Computed values

Crystal & Case & Theory & Force on SiF$_3$ at 146.8 fs (positive back toward the surface) [eV/Å] & Force on SiF$_3$ at 191.8 fs (positive back toward the surface) [eV/Å] \\
\hline
H-passivated Si(111) (initially one H per top-layer Si) with HF added at a coverage of 5.2 nm⁻² & recoil ejection of SiF3 from the surface, SiF$_3$ group with 1 Si–Si back-bond and its Si at 1.13 Å below the outermost atom, launched as a whole with 6.271 eV along the outward normal, 1.15 nm² surface cell, T = 0 K, single trajectory & r²SCAN molecular dynamics & 0.06 & 1.42 \\